[r²SCAN] orthorhombic Sc₂ZrGa₄ (Immm, no. 71): V/N = 18.9 Å^3/atom
[r2SCAN+U+rVV10] monoclinic NaCu₂MnBr₆ (C2/c, no. 15): per-atom electron population of the occupied Cu(3d) states = 9.6, occupied Cu 3d band center relative to the Fermi level = -1.42 eV, per-atom electron population of the occupied Mn(3d) states = 5.2, occupied Mn 3d band center relative to the Fermi level = -3.97 eV, per-atom electron population of the occupied Br(4p) states = 5.6, occupied Br 4p band center relative to the Fermi level = -2.78 eV